Simulation summary

compound, space group, case, theory, remark, result
"Ge(111), with one Cl on each top Ge atom", -, "etch step (*Ge)3GeCl + HF(g) → (*Ge)2GeClF + *GeH (HF breaking the Ge-Ge back bond), 1.25 nm² cell", r²SCAN+rVV10, -, "ΔE_ZPE, adsorbed reactant to TS -0.09 eV; zero-point vibrational energy (ZPVE) contribution to the transition state energy relative to isolated reactants -0.06 eV; vibrational zero-point correction to ΔE_ads of the unreacted molecule 0.03 eV; ΔZPE_rxn (separated reactants → product) 0.01 eV"
NaAlGe, P4/nmm, r2SCAN structure, HSE06 + Boltzmann transport with a constant mean free path, not checked against measurements, "Δρ_⊥/ρ_0 (orbital, averaged over three axes, Bλ = 100 T·nm) 6.8 %; Δρ_⊥/ρ_0 (orbital, averaged over three axes, Bλ = 1000 T·nm) 160 %; longitudinal Lorentz-force magnetoresistance Δρ/ρ_0 (three-axis mean, B × mean free path = 100 T nm) 1.9 %; longitudinal Lorentz-force magnetoresistance Δρ/ρ_0 (three-axis mean, B × mean free path = 1000 T nm) 13 %"
non-crystalline In-Ga oxide of metal composition In:Ga = 1:1, -, "In atom (neighbours O at 2.07, 2.13, 2.13 and 2.18 Å; nearest metal Ga at 2.95 Å; 1.92 Å from the defect) at an O vacancy (charge +1; the missing O was bonded to 2 In and 1 Ga; nearest metals Ga at 1.7 Å, In at 1.9 Å, In at 2.7 Å, Ga at 3.1 Å and Ga at 3.2 Å)", HSE06 on r²SCAN geometries, a learned potential made the glass; this form is never the stable one in HSE06, atomic s spin population ρ_s in the PAW sphere 0.051 electrons; p-projected spin density integrated over the atomic PAW sphere 0.049 electrons; d-orbital spin population in the atom's PAW sphere 0.015 electrons
W(110) (clean surface), -, "MoCl5 adsorbed on a full inhibitor layer of benzenethiol (bound by PhSH → C6H5* + S* + ½ H2; 2.0 per nm²), surface cell area 1.48 nm², p = 10 Pa", transition-state theory on rev-vdW-DF2//r²SCAN+rVV10, "not checked against measurements; the inhibitors move aside, over an unknown barrier; with estimated vibrations", "log10 of the equilibrium fractional coverage by the intact molecule at 400 °C, ignoring reactions -1.5"